## hafnium silicon telluride (HfSiTe) (P4/nmm, No. 129)
DFT-PBEsol results
square-wire resistivity ρ (w = 8 nm, T = 300 K): 38.0 μΩ cm

## Sr3Pd2 (P4/mbm)
DFT-r2SCAN results
formation energy per atom: -0.50 eV/atom

## PbAl3Te4 (P-3m1, No. 164)
r2SCAN+rVV10 results
K0: 23 GPa
shear modulus: 14 GPa
elastic modulus (E): 34 GPa

## TcOF5 (Pna21)
r2SCAN+rVV10 results
mean atomic volume: 12.9 Å³/atom